DFT results

r2SCAN gives Ge2SnV3 in Imm2 (remark: doubtful) a density of states N(E) averaged over approximately E_F ± 0.2 eV of 0.634 states/eV per atom, a spin polarisation of the electronic states near the Fermi level of -9.33 % and a highest spin moment of any atom of 2.374 μ_B.

optPBE-vdW gives Pb2S2SeSn in P3m1 (remark: without LO-TO splitting) a highest optical phonon frequency at Γ of 223 1/cm.

PET-OMat-S+D3(BJ) (machine-learned potential) predicts that ordered Ba0.5Ca0.5As in P-6m2 (ε_[1-100] = +1%, uniaxial) (remark: without LO-TO splitting) has a highest optical phonon frequency at Γ of 208 1/cm.

mBEEF predicts that H6K2Sn in Fm-3m has a volume of 16.4 Å3/atom.

r2SCAN gives Be4HgS5 in I-4m2 (ε_[110] = -2%, uniaxial) (remark: without LO-TO splitting) a highest optical phonon frequency at Γ of 645 1/cm.

BLYP+D3 gives Au2CdZn3AlGaS8 in P1 a calculated bandgap energy of 1.46 eV.

r²SCAN+rVV10 gives BrNTi in R-3m (ε_[11-20] = -2%, uniaxial) a strain-induced change in total energy of 2.998 meV per atom and a uniaxial stress (+ tensile, − compressive) of -3.013 GPa.

OFR2 predicts that AuNb2Pt in Cmmm has a volume of 16.4 Å3/atom.